{"formula": "Sm3BiO3", "sg": "C2/m", "xc": "r²SCAN", "m*_DOS (electrons) [m_e]": 3.0, "effective conduction band density of states (300 K) [per cm³]": 1.3e+20, "energy distance from the lowest conduction band to the next [eV]": 0.21, "hole effective mass [m_e]": 0.29, "hole DOS mass mdh [m_e]": 1.3, "effective density of states in the valence band at 300 K [per cm³]": 3.9e+19}